corundum (aluminium oxide), Hf–vacancy complex (HfAl–VO), q = +1 | r²SCAN (remark: such values missed their lab check, which had only other elements) | initial-state Al 2p binding-energy shift from the perfect crystal (one atom 2.3 Å from the defect's centre) 0.42 eV | initial-state Al 2p binding-energy shift from the perfect crystal (one atom 2.4 Å from the defect's centre) 0.28 eV | initial-state Al 2p binding-energy shift from the perfect crystal (one atom 2.6 Å from the defect's centre) 0.34 eV